Simulation summary

We ran DFT (PBE) on strontium magnesium niobate (space group P3̄m1) (remark: without LO-TO splitting) and found that its highest phonon wavenumber at q = 0 (without LO–TO splitting) is 815 cm⁻¹.
When Sn₃PbO₄ (space group Cm) (external pressure of 0.5 GPa) is calculated with rev-vdW-DF2, the first-shell Sn bond distance (max.) is 2.473 Å and the relative change in volume ΔV/V_0 is -1.789 %.